DFT results

## Sb2S3 in P21/m
r2SCAN+rVV10 shifted to the HSE06 gap results
refractive index at long wavelengths: 3.68
electronic permittivity: 13.5
refractive index at 589 nm: 5.22
birefringence at long wavelengths: 1.142
birefringence at 589 nm: 3.222
onset of direct absorption at 1 per μm: 1.55 eV
measured: Sb2S3 (amorphous): refractive index 3.148 (at 633 nm, ellipsometry); Sb2S3 (orthorhombic, Pnma): electronic permittivity 7.2 (in the basal plane); Sb2S3 (stibnite, Pnma): size of the birefringence 0.37 (single crystal, at 431 nm, difference of two measured principal indices)

## AgCuIn2Te4 in I-4
r2SCAN+rVV10 results
electrons per atom (filled shells, In 5p): 1.7
electrons per atom (filled shells, Te 5s): 1.7
band centre from the valence band top (filled shells, Te 5s): -11.48 eV
electrons per atom (filled shells, Te 5p): 4.5
band centre from the valence band top (filled shells, Te 5p): -2.96 eV

## MgNbZn6 in P4/mmm, tetragonal
DFT (r2SCAN) results
permittivity at 633 nm (ε1): -0.19
permittivity at 633 nm (ε2): 29

## Zr3Fe2Ir in P4/mmm, tetragonal
DFT (r2SCAN) results
mean Bader charge (Zr): 1.39 e
mean Bader charge (Fe): -1.21 e
mean Bader charge (Ir): -1.75 e

## NaV5Se8 in Cm, monoclinic
DFT (r2SCAN) results
electron mass (at 5° from the normal to the bc plane): 1.7 m_e
electron mass (at 5° from c): 2.9 m_e
electron mass (along b): 7.0 m_e

## BaRh2Ga9 in P6/mmm, hexagonal
DFT (r2SCAN) results
absorption of a small sphere in water (400 to 700 nm): 11 μm²/μm³
absorption of a small sphere in water (700 to 1350 nm): 2.3 μm²/μm³

## Mo2SbSe2 in P21/m, monoclinic
hybrid DFT (HSE06) results
calculated band gap: 0.00 eV

## Ca2Pt3CuGe4 in P-4m2, tetragonal
DFT (r2SCAN) results
unscreened plasma energy of free electrons: 4.85 eV
least unscreened plasma energy over polarisations: 2.88 eV
lowest plasmon: 14.18 eV
plasmonic quality −ε1/ε2 at 633 nm: 0.83
sunlight absorbed by an opaque piece: 34 %
daylight through a 10 nm film: 39 %

## KV5S8 in Cm, monoclinic
DFT (r2SCAN) results
electrons per atom (filled shells, K 3p): 6.0
band centre from the valence band top (filled shells, K 3p): -14.32 eV
electrons per atom (filled shells, V 3d): 3.7
band centre from the valence band top (filled shells, V 3d): -2.22 eV
electrons per atom (filled shells, S 3p): 4.7
band centre from the valence band top (filled shells, S 3p): -3.61 eV

## TiAuZn in P-62m, hexagonal
DFT (r2SCAN) results
plasma frequency: 2.59 eV
rms Fermi velocity: 3.54 ×10⁵ m/s
resistivity times mean free path: 28.8 ×10⁻¹⁶ Ω m²
lowest plasma frequency: 1.39 eV
highest plasma frequency: 4.03 eV
resistivity times mean free path along best axis: 12.8 ×10⁻¹⁶ Ω m²

## TlHgMn2Cl8 in P-1, triclinic
r2SCAN+U+rVV10 results
magnetic moment: 0.75 μB/atom

## Pt4CuZn in P4/mmm, tetragonal
DFT (r2SCAN) results
interband ε2 (3 eV): 11
interband ε2 (5 eV): 5.6

## Rb3AgPu2S6 in C2/m
r2SCAN+rVV10 results
energy above hull: 45 meV/atom
cohesive energy: 4.14 eV/atom
density: 5.39 g/cm³
formation energy with spin-orbit coupling: -1.520 eV/atom

## Mg2MnTaO6 in P1, triclinic
r2SCAN+U shifted to the HSE06 gap results
calculated onset above band gap: 0.34 eV
onset of direct absorption at 10 per μm: 3.22 eV
direct absorption at 589 nm: 0.00 per μm
efficiency of an ideal solar cell 0.5 μm thick by direct absorption: 5.0 %

## Pd2TiTe3 in P21/m, monoclinic
r2SCAN+rVV10 results
bulk modulus: 35 GPa

## LuNiGa2 in Cmcm
DFT (r2SCAN) results
colour CIELAB (L*): 79
colour CIELAB (a*): 2
colour CIELAB (b*): 8
colour CIELAB (C*): 8

## CsRbZn2Sb2 in P-3m1, trigonal
r2SCAN+rVV10 shifted to the HSE06 gap results
refractive index at long wavelengths: 2.96
electronic permittivity: 8.77
refractive index at 589 nm: 3.38
birefringence at long wavelengths: 0.995
birefringence at 589 nm: 1.275
onset of direct absorption at 1 per μm: 1.27 eV

## VFeRuGe in F-43m, cubic
DFT (r2SCAN) results
mean Bader basin volume (V): 9.5 Å³
mean Bader basin volume (Fe): 11.5 Å³
mean Bader basin volume (Ru): 16.6 Å³
mean Bader basin volume (Ge): 13.8 Å³

## RbPbGaF6 in P312, trigonal
r2SCAN shifted to the HSE06 gap results
refractive index at 589 nm (across c): 1.52
refractive index at 589 nm (along c): 1.49

## Ba2RhPtZn6 in Fm-3m, cubic
DFT (r2SCAN) results
electrons per atom (filled shells, Ba 5p): 6.0
band centre from the Fermi level (filled shells, Ba 5p): -14.28 eV
electrons per atom (filled shells, Rh 4d): 8.9
band centre from the Fermi level (filled shells, Rh 4d): -2.55 eV
electrons per atom (filled shells, Pt 5d): 9.4
band centre from the Fermi level (filled shells, Pt 5d): -3.56 eV

## YAl in Cmcm, orthorhombic
DFT (r2SCAN) results
plasma frequency: 2.49 eV
rms Fermi velocity: 3.13 ×10⁵ m/s
resistivity times mean free path: 28.3 ×10⁻¹⁶ Ω m²
lowest plasma frequency: 1.84 eV
highest plasma frequency: 2.97 eV
resistivity times mean free path along best axis: 21.8 ×10⁻¹⁶ Ω m²

## YCo4Sn2Ge4 in I-42m
DFT (r2SCAN) results
permittivity at 633 nm (ε1): 18
permittivity at 633 nm (ε2): 24

## Ni(PF6)2 in P-1
r2SCAN+U+rVV10 results
elastic constant (C24): 0.5 GPa
elastic constant (C25): 1.8 GPa
elastic constant (C26): 2.0 GPa
elastic constant (C34): -0.5 GPa
elastic constant (C35): -3.3 GPa
elastic constant (C36): 3.7 GPa

## Ba2AgIn3Ge4 in P-4m2, tetragonal
DFT (r2SCAN) results
plasma frequency: 4.08 eV
rms Fermi velocity: 6.86 ×10⁵ m/s
resistivity times mean free path: 25.8 ×10⁻¹⁶ Ω m²
lowest plasma frequency: 1.35 eV
highest plasma frequency: 4.90 eV
resistivity times mean free path along best axis: 18.7 ×10⁻¹⁶ Ω m²